Calculated properties

formula; space group; functional; atomic volume [A^3/atom]
BaSrSn2Se6; Amm2; DFT (PBEsol); 26
SnHfSSe3; P3m1; optB88-vdW; 26